Simulation summary

| Compound | Symmetry | System | Functional | Remark | Result |
|---|---|---|---|---|---|
| ordered Mg<sub>0.25</sub>Zn<sub>0.75</sub>Se<sub>0.75</sub>Te<sub>0.25</sub> | Amm2, orthorhombic | biaxially strained by -1.5% in the (001) plane | r²SCAN | - | E<sub>strained</sub> − E<sub>unstrained</sub> 2.473 meV/atom; average in-plane stress (σ<sub>xx</sub> + σ<sub>yy</sub>)/2 (tensile > 0) -1.070 GPa |
| Rb4KH5 | R-3m | -3% biaxial strain in the (0001) plane, other dimensions held | BEEF-vdW | - | E<sub>strained</sub> − E<sub>unstrained</sub> 5.133 meV/atom; average in-plane stress (σ<sub>xx</sub> + σ<sub>yy</sub>)/2 (tensile > 0) -0.957 GPa |
| ordered In<sub>2</sub>S<sub>2</sub>Te<sub>0.5</sub>Se<sub>0.5</sub> | Imm2, orthorhombic | shear strain of +1.5% between the [010] and [001] directions | r²SCAN | - | E<sub>strained</sub> − E<sub>unstrained</sub> 0.307 meV/atom; shear stress 0.207 GPa |
| Mg<sub>2</sub>SO | Cmmm, orthorhombic | shear strain of +5.4% between the [010] and [100] directions | r²SCAN | - | E<sub>strained</sub> − E<sub>unstrained</sub> 2.448 meV/atom; shear stress 0.846 GPa |
| Y<sub>2</sub>CN<sub>2</sub>O<sub>2</sub> | P-3m1, trigonal | shear strain of +2.25% between the [11-20] and [1-100] directions | GGA-PBEsol | - | E<sub>strained</sub> − E<sub>unstrained</sub> 1.046 meV/atom; shear stress 1.089 GPa |
| GeSi2 | P-3m1 | -3% biaxial strain in the (0001) plane | SCAN+rVV10 | - | E<sub>strained</sub> − E<sub>unstrained</sub> 28.82 meV/atom; average in-plane stress (σ<sub>xx</sub> + σ<sub>yy</sub>)/2 (tensile > 0) -7.732 GPa |
| orthorhombic ZrSrO<sub>3</sub> | Pnma, orthorhombic | shear strain of +2.25% between the [010] and [100] directions | r²SCAN | - | E<sub>strained</sub> − E<sub>unstrained</sub> 2.062 meV/atom; shear stress 2.114 GPa |
| Al<sub>3</sub>PdZr<sub>2</sub> | R-3m, rhombohedral | +3% strain along [1-100], no Poisson relaxation | EAM (force field) | doubtful: it relaxed to a cell whose proportions differ from the given one's by over 8% | E<sub>strained</sub> − E<sub>unstrained</sub> 8.205 meV/atom; σ (uniaxial, tension positive) 4.572 GPa |